DFT results

r2SCAN+rVV10 predicts that BiCu<sub>3</sub>Ni<sub>4</sub>O<sub>12</sub> (Im-3, cubic) has a net magnetization of 0.20 Bohr magnetons per atom.

DFT (r2SCAN) gives Ca2YAgHg2O6 (P21/m) a net magnetization of 0.00 Bohr magnetons per atom.

DFT (r2SCAN) predicts that MnSn (P6<sub>3</sub>/mmc, hexagonal) (remark: the magnetic order is undecided) has a net magnetization of 1.64 Bohr magnetons per atom.

HSE06+D3 gives CuSi<sub>2</sub>P<sub>3</sub> (Cmc2<sub>1</sub>, orthorhombic) a net magnetization of 0.00 Bohr magnetons per atom.

DFT (r2SCAN) predicts that Si<sub>6</sub>C<sub>6</sub>H<sub>7</sub> (Cc, monoclinic) has a net magnetization of 0.00 Bohr magnetons per atom.

r2SCAN+rVV10 predicts that CdBe<sub>3</sub>Se<sub>4</sub> (Pna2<sub>1</sub>, orthorhombic) has a net magnetization of 0.00 Bohr magnetons per atom.

DFT (r2SCAN) predicts that Ag<sub>2</sub>Ir<sub>3</sub>Te<sub>9</sub> (Cmcm, orthorhombic) has a net magnetization of 0.00 Bohr magnetons per atom.

DFT (r2SCAN) predicts that Ga<sub>2</sub>Ge<sub>2</sub>O<sub>7</sub> (P2<sub>1</sub>/c, monoclinic) has a net magnetization of 0.00 Bohr magnetons per atom.

DFT (r2SCAN) predicts that LaHf<sub>2</sub>Ir<sub>2</sub> (I4/mmm, tetragonal) has a net magnetization of 0.00 Bohr magnetons per atom.

r2SCAN+rVV10 gives HfCl<sub>2</sub> (hafnium(II) chloride) (P6<sub>3</sub>/mmc, hexagonal) a net magnetization of 0.00 Bohr magnetons per atom.

r2SCAN+rVV10 predicts that Mg<sub>8</sub>Hg<sub>3</sub>Al<sub>2</sub>Se<sub>12</sub>S<sub>2</sub> (P-4m2, tetragonal) has a net magnetization of 0.00 Bohr magnetons per atom.

DFT (r2SCAN) predicts that KNa<sub>3</sub>Be<sub>4</sub>Sb<sub>4</sub> (P-3m1, trigonal) has a net magnetization of 0.00 Bohr magnetons per atom.

r2SCAN+U+rVV10 gives CuS<sub>4</sub>O<sub>13</sub> (P-1, triclinic) (remark: the magnetic order is undecided) a net magnetization of 0.06 Bohr magnetons per atom.

DFT (r2SCAN) predicts that Gd<sub>2</sub>IrO<sub>6</sub> (P2<sub>1</sub>2<sub>1</sub>2<sub>1</sub>, orthorhombic) has a net magnetization of 0.00 Bohr magnetons per atom.

DFT (r2SCAN) predicts that Zr4Ta9C11 (P1) has a net magnetization of 0.00 Bohr magnetons per atom.

hybrid DFT (HSE06) predicts that Cd2SiO4 (R-3) has a net magnetization of 0.00 Bohr magnetons per atom.

hybrid DFT (HSE06) predicts that RaSc<sub>2</sub>O<sub>4</sub> (P2<sub>1</sub>, monoclinic) has a net magnetization of 0.00 Bohr magnetons per atom.

r2SCAN+rVV10 gives NaMg<sub>2</sub>GaTe<sub>4</sub> (I-42m, tetragonal) a net magnetization of 0.00 Bohr magnetons per atom.

DFT (r2SCAN) predicts that Sr<sub>5</sub>La<sub>3</sub>Ru<sub>4</sub>Ta<sub>4</sub>O<sub>24</sub> (P1, triclinic) (remark: the magnetic order is undecided) has a net magnetization of 0.03 Bohr magnetons per atom.

DFT (r2SCAN) predicts that CsIr<sub>2</sub>Al<sub>9</sub> (P4/mbm, tetragonal) has a net magnetization of 0.00 Bohr magnetons per atom.

DFT (r2SCAN) gives Hf<sub>2</sub>In<sub>2</sub>N (P-6m2, hexagonal) a net magnetization of 0.00 Bohr magnetons per atom.

DFT (r2SCAN) predicts that Hf5InSb3 (P63/mcm) has a net magnetization of 0.00 Bohr magnetons per atom.

DFT (r2SCAN) gives MgV<sub>2</sub>O<sub>4</sub>(OH)<sub>2</sub> (Pnma, orthorhombic) (remark: the magnetic order is undecided) a net magnetization of 0.00 Bohr magnetons per atom.

PBE0 gives CaZn(CO<sub>3</sub>)<sub>2</sub> (P-4n2, tetragonal) a net magnetization of 0.00 Bohr magnetons per atom.

DFT (r2SCAN) gives KRh<sub>2</sub>P<sub>2</sub> (I4/mmm, tetragonal) a net magnetization of 0.00 Bohr magnetons per atom.

vdW-DF3-opt2 predicts that TiSi15Se16S16 (P1) has a net magnetization of 0.00 Bohr magnetons per atom.

r2SCAN+rVV10 gives SrCu<sub>2</sub>GeSe<sub>4</sub> (I222, orthorhombic) a net magnetization of 0.00 Bohr magnetons per atom.

DFT (r2SCAN) gives Sr<sub>7</sub>Si<sub>21</sub>N<sub>32</sub> (Cm, monoclinic) a net magnetization of 0.00 Bohr magnetons per atom.

r2SCANh predicts that Ca7Ta16TeO48 (Cm) has a net magnetization of 0.00 Bohr magnetons per atom.

DFT (r2SCAN) predicts that Zr<sub>4</sub>PbC<sub>3</sub> (P6<sub>3</sub>/mmc, hexagonal) has a net magnetization of 0.00 Bohr magnetons per atom.

DFT (r2SCAN) predicts that SrLa<sub>6</sub>Zr<sub>7</sub>N<sub>14</sub> (R-3, rhombohedral) has a net magnetization of 0.00 Bohr magnetons per atom.

DFT (r2SCAN) gives Ge<sub>2</sub>MoN<sub>4</sub> (P-6m2, hexagonal) a net magnetization of 0.00 Bohr magnetons per atom.